DFT results

| compound | space group | theory | result |
|---|---|---|---|
| Ag$_{5}$Cu | P4/mmm | DFT-r2SCAN | room-temperature resistivity 2.3 uOhm cm |
| As$_{2}$CsH$_{4}$Rb | Pm | r2SCAN+rVV10 | electron effective mass m* 0.61 m_e |